HSE06 + SOC gives electrons in CdS (P63mc) a Seebeck coefficient α for a doping density of 1e+18/cm³ at 900 K of -416 μV/K, a Seebeck coefficient α for a doping density of 1e+19/cm³ at 900 K of -226 μV/K and a Seebeck coefficient α for a doping density of 1e+20/cm³ at 900 K of -84 μV/K. r²SCAN predicts that monoclinic BaLa2WO7 (P21/c) (absolute temperature 300 K) has a 3rd-order/2nd-order force ratio in percent for thermal displacements with classical statistics of 16, a 100 × τ_4ph⁻¹/τ_total⁻¹ for heat-carrying modes of 4 and a tunnelling contribution as a percentage of thermal conductivity of 20.